Computed values

Compound & Space group & System & Method & Remark & Result \\
\hline
Nb2 Re1 S8 Ta1 & Imm2 & P-for-S substitution (site 3 of 4), 1 of 16 replaced & r2SCAN+D3(BJ) & - & density of states within about 0.4 eV of the Fermi energy 0.372 states/eV per atom \\
La2 Pd5 Pt1 & Pbam & - & r2SCAN & - & density of states within about 0.4 eV of the Fermi energy 0.296 states/eV per atom \\
LaCu4AsP2 & P4/nmm & neutral As vacancy, 32-atom cell & SOGGA & - & density of states within about 0.4 eV of the Fermi energy 0.235 states/eV per atom \\
Ag1 Cu2 O4 & C2/c & Pt-for-Cu substitution, 1 of 8 replaced & AM05 & - & density of states within about 0.4 eV of the Fermi energy 0.415 states/eV per atom \\
In4Sn5 & I4/mmm & - & HISS & doubtful & density of states within about 0.4 eV of the Fermi energy 0.397 states/eV per atom \\
Ge1 Ni6 Pt1 & P6̄m2 & - & r2SCAN & - & density of states within about 0.4 eV of the Fermi energy 1.063 states/eV per atom; DOS spin polarization near EF -56.59 %; maximum local spin moment 0.602 Bohr magnetons \\
Nb2 Pd1 Zr2 & I4/mmm & - & PBEsol & - & density of states within about 0.4 eV of the Fermi energy 0.888 states/eV per atom \\
La1 Pd1 Si1 Zn2 & Imm2 & In-for-Si substitution, In doping level: 20% & SOGGA & - & density of states within about 0.4 eV of the Fermi energy 0.530 states/eV per atom \\
Bi1 P2 Te3 Y6 & P1̄ & - & LDA & - & density of states within about 0.4 eV of the Fermi energy 0.324 states/eV per atom \\
Heusler MnCo2Si & Fm-3m & Sb substituting for Si, 1 in 8 & AM05 & - & density of states within about 0.4 eV of the Fermi energy 0.434 states/eV per atom; DOS spin polarization near EF 37.56 %; total spin moment per cell 40.99 Bohr magnetons; maximum local spin moment 3.035 Bohr magnetons \\
Mo3 S7 Te1 Zr1 & P3m1 & - & vdW-DF2 & - & density of states within about 0.4 eV of the Fermi energy 0.196 states/eV per atom \\
Au1 Pd5 Sr8 & I4̄ & - & vdW-DF-cx & - & density of states within about 0.4 eV of the Fermi energy 0.436 states/eV per atom \\
N1 Zn3 Zr3 & Fd3̄m & Cd-for-Zr substitution, 1 of 12 replaced & PBEsol & - & density of states within about 0.4 eV of the Fermi energy 0.571 states/eV per atom \\
PtPdAgGa & P4mm & neutral Ag-on-Pt antisite, 32-atom cell & optB88-vdW & - & density of states within about 0.4 eV of the Fermi energy 0.276 states/eV per atom \\
C4 Cr2 Nb1 Ta1 & R3̄m & W-for-Nb substitution, 1 of 4 replaced & AM05 & - & density of states within about 0.4 eV of the Fermi energy 0.606 states/eV per atom; DOS spin polarization near EF 34.40 %; maximum local spin moment 1.723 Bohr magnetons \\
Ge1 Mn1 Si1 & Fmm2 & - & r2SCAN & - & density of states within about 0.4 eV of the Fermi energy 0.265 states/eV per atom; DOS spin polarization near EF 53.44 %; maximum local spin moment 1.234 Bohr magnetons; M_orb for the most magnetic atomic species 0.004 Bohr magnetons; MnSi₂–MnGe₂ mixing energy (I4/mmm endmembers as reference) 78.76 meV/atom \\